monoclinic hafnium oxide (space group P2_1/c), Va_Hf-W_Hf complex, spin-polarized, total moment 2 μB at charge state +2 and 1 μB at charge state +1 | DFT-HSE06 (remark: the same atoms are lower as another defect; the pair isn't bound at some charges; the host also self-traps holes; such energies were too low in their lab check) | vertical photoionization energy (hole release from charge +2) 2.56 eV